{"compound": "β-Si3N4(0001) (NH2: 6.0 nm⁻², NH: 6.0 nm⁻²)", "system": "band of the scissor of NH2 bonded to Hf (2 modes per cell) at the reacting site after the step N-Hf(NH2)(NEtMe)2* + NH3 → N-Hf(NH2)2(NEtMe)* + HNEtMe (earlier: Hf(NEtMe)4 binds at N-H and loses NEtMe as HNEtMe, then NH3 replaces the grafted group's NEtMe with NH2, releasing HNEtMe), 1.5 nm² supercell", "method": "r2SCAN+rVV10", "remark": "such values missed their lab check in r2SCAN+rVV10; the product may have lower forms", "lowest harmonic normal-mode frequency within the band [cm^-1]": 1527, "harmonic wave number of the uppermost mode in the band [cm^-1]": 1540, "harmonic wavenumber for polarization perpendicular to the surface [cm^-1]": 1530, "harmonic vibrational wavenumber for polarisation in the surface plane [cm^-1]": 1536}
{"compound": "α-cristobalite SiO2(101) with a single-silanol density of 4.9 nm⁻²", "system": "band of the O-H stretch of hydrogen-bonded OH bonded to Si (2 modes per cell) at the reacting site before the step Hf-O-H* + ZnEt2 → Hf-O-ZnEt* + C2H6 (earlier: HfCl4 binds at O-H and loses Cl as HCl, then H2O replaces the grafted group's Cl with OH, releasing HCl (three times)), 1.6 nm² supercell", "method": "r2SCAN+rVV10", "remark": "such values missed their lab check in r2SCAN+rVV10", "lowest harmonic normal-mode frequency within the band [cm^-1]": 3331, "harmonic wave number of the uppermost mode in the band [cm^-1]": 3359, "harmonic wavenumber for polarization perpendicular to the surface [cm^-1]": 3355, "harmonic vibrational wavenumber for polarisation in the surface plane [cm^-1]": 3336}